Calculated properties

| compound | space group | case | method | remark | electron work function [eV] |
|---|---|---|---|---|---|
| Zr₄N₃(100) surface | I4/mmm | slab thickness = 4.5 Å | r²SCAN+D3(BJ) | doubtful | 2.5 |